Simulation summary

Q: What does HISS give for a Sb-on-Ga substitution in monoclinic Ga2O3 (Ga site surrounded by 6 O atoms averaging 2.00 Å away, m_tot(q = +2) = 0 μB, m_tot(q = +1) = 1 μB) (remark: one charge is never the lowest (negative U); such values missed their lab check)?
A: The vertical photoionisation energy for electron release from charge state +1 is 2.43 eV.

Q: What does r2SCAN give for Cl on O's site in cubic Y2O3 in Ia-3 (net spin 0 μB at charge +1 and 1 μB at charge 0) (remark: such energies were too low in their lab check)?
A: The vertical photoionisation energy for electron release from charge state 0 is 1.82 eV.